DFT results

| Compound | Symmetry | System | Theory | Remark | Result |
|---|---|---|---|---|---|
| β-As2Te3 | R-3m | sheet, 3 layers | HSE06+D3 | - | mean distance to the nearest neighbour 2.831 Å |
| trigonal SSe$_{4}$TeZr$_{3}$ | No. 156 | Se$_\text{Te}^{0}$, 36 atoms/cell | DFT (r2SCAN) | doubtful: the average over energy may be far from the value at the Fermi level itself, and can even change the other way | density of states within about 0.4 eV of the Fermi level 0.123 states/eV per atom |